We ran HSE06-D3//r2SCAN+rVV10 on the CO<sub>2</sub>/In<sub>0.5</sub>Ga<sub>0.5</sub>As(110) adsorption system with a bare substrate (molecular adsorption, coverage 0.69 nm⁻²) (remark: the same calculation in r2SCAN+rVV10 missed its lab check; the alloy is an ordered stand-in) and found that its adsorption energy, defined as E(adsorbate/surface) − E(surface) − E(free adsorbate) is -0.35 eV.
When Tc replacing Hf in monoclinic HfO2 (charge -2, spin 1/2, about C1 symmetry, nucleus: Tc with 6 O at 2.07 to 2.33 Å, part of the defect and with the most spin) is calculated with DFT-HSE06 (remark: transition-metal guests' couplings missed their lab check; the orbital term is left out, and may be large), the smallest-magnitude principal component of the technetium-99 hyperfine interaction is -171 MHz, the ⁹⁹Tc HFC tensor principal component (intermediate in magnitude) is -380 MHz, the largest-magnitude principal component of the technetium-99 hyperfine interaction is -548 MHz and the core-polarization contribution to the ⁹⁹Tc isotropic hyperfine coupling is -77.3 MHz.
We ran r2SCAN ΔSCF on Cl incorporated on the S sublattice adjacent to Se incorporated on the S sublattice (Cl<sub>S</sub>–Se<sub>S</sub>) in 2H-MoS<sub>2</sub> (2H polytype, at the measured lattice, charge +1, atom: Se with 3 Mo at 2.52 Å and 6 S at 3.18 Å, part of the defect) (remark: such values missed their lab check, which had only other elements) and found that its Se 3d binding energy minus that of selenium substituting for sulfur in charge state 0 is 0.47 eV, its initial-state Se 3d binding-energy shift with respect to the Se_S defect with charge 0 is 0.47 eV and its final-state relaxation contribution to the Se 3d BE shift (reference: Se on the S sublattice at charge 0) is 0.00 eV.
We ran DFT-HSE06 on C incorporated on the B sublattice adjacent to a N-site vacancy (C<sub>B</sub>–V<sub>N</sub>) in zinc-blende BN (charge +1, spin 1/2, about C3v symmetry, nucleus: B with 4 N at 1.55 to 1.58 Å, 2.46 Å from the atom with the most spin, mean of 3 alike) (remark: in a test radical the isotropic part was over 25% off the all-electron value) and found that its ¹¹B Fermi contact term A<sub>iso</sub> is 17.2 MHz and its dipolar hyperfine coupling T of ¹¹B (A∥ = a<sub>iso</sub> + 2T) is 2.33 MHz.
We ran binary-encounter-Bethe (BEB) theory on G0W0 levels//ωB97X-D3(BJ) on gaseous SnCl(NMe2)2 (name: chlorobis(dimethylamido)tin) (remark: not checked against measurements) and found that its rate coefficient for ionization by electron impact (Maxwell–Boltzmann distribution, k_BT_e = 2 eV) is 1e-15 m³/s, its rate coefficient for ionization by electron impact (Maxwell–Boltzmann distribution, k_BT_e = 3 eV) is 6.9e-15 m³/s, its rate coefficient for ionization by electron impact (Maxwell–Boltzmann distribution, k_BT_e = 5 eV) is 3.9e-14 m³/s and its rate coefficient for ionization by electron impact (Maxwell–Boltzmann distribution, k_BT_e = 10 eV) is 1.9e-13 m³/s.
When Pd on Mg's site in MgZn7Se8 (space group F-43m) (an ordered alloy) is calculated with DFT-r2SCAN, the Bader charge of the Pd atom in charge state 0 is 0.30 e and the Bader charge of the Pd atom in charge state -1 is 0.14 e.
When an O vacancy holding one H in amorphous In-Sn-Zn oxide (In:Sn:Zn = 1:1:1) (charge -1, with H bonded to Sn at 1.80 Å, and 2.38 Å from the nearest O) is calculated with DFT-r2SCAN (remark: a learned potential made the glass; this method's wavenumbers just missed their lab check), the wavenumber of the stiffest harmonic H mode is 1530 cm⁻¹ and the Bader charge on H is -0.45 e.
When the aqueous-phase ligand substitution step [Ge(OH)<sub>6</sub>]²⁻ + C<sub>6</sub>H<sub>5</sub>NO<sub>2</sub> ⇄ [Ge(C<sub>6</sub>H<sub>4</sub>NO<sub>2</sub>)(OH)<sub>5</sub>]²⁻ + H<sub>2</sub>O (ligand, in any protonation state: picolinate) is calculated with r2SCAN-D4/SMD//B3LYP-D4 with no outer waters (remark: not checked against measurements, and ωB97M-V/SMD's mean absolute error on binding constants is 9.3 log units), the log K value for the reaction at 25 °C is 5.6.
When gaseous InMeEt (name: ethyl(methyl)indium) is calculated with binary-encounter-Bethe (BEB) theory on G0W0 levels//ωB97X-D3(BJ) (remark: not checked against measurements), the total electron-impact ionization cross section at 8 eV is 0.230 Å², the total electron-impact ionization cross section at 10 eV is 0.816 Å², the total electron-impact ionization cross section at 12 eV is 1.50 Å², the total electron-impact ionization cross section at 15 eV is 3.15 Å², the total electron-impact ionization cross section at 20 eV is 6.35 Å² and the total electron-impact ionization cross section at 30 eV is 10.7 Å².
We ran DFT-r2SCAN on diffusion of interstitial Ga in hexagonal B<sub>2</sub>Zr (space group #191) and found that its Bader charge on Ga at the saddle point is -0.03 e, its Ga magnetic moment at the saddle point is 0 Bohr magnetons, its relaxation volume at the saddle point is 21.4 Å³, its closest Ga-B contact in the saddle-point configuration is 1.92 Å and its closest Ga-Zr contact in the saddle-point configuration is 2.21 Å.
We ran DFT-PBEsol on the band of the Si-O stretch of O bonded to Si and Zn (mixed with the Zn-O stretch of O bonded to Si and Zn; one mode per cell) at the reacting site before the step Zn-O-H* + HfCl4 → Zn-O-HfCl3* + HCl (earlier: ZnMe2 binds at O-H and loses Me as CH4, then H2O replaces the grafted group's Me with OH, releasing CH4) on Q³ α-cristobalite SiO<sub>2</sub>(101) surface (4.9 SiOH nm⁻²) (lateral cell size 1.6 nm²) and found that its mean length of the bonds involved in the stretch is 1.596 Å.
When Si at the coincidence interface of Ir(111) with N-terminated WC-type TaN(0001) (substituting for Ir 0.9 Å from the interface plane, one solute atom per 1.02 nm², matched at 16:13 surface cells, rotated by 13.9°, TaN strained by 2.7% and 2.7%) is calculated with DFT-r2SCAN (remark: not checked against measurements; an idealized interface, with no sites tried inside the TaN), the segregation energy ΔE<sub>seg</sub> from a bulk Ir substitutional site (negative if bound) is -1.48 eV.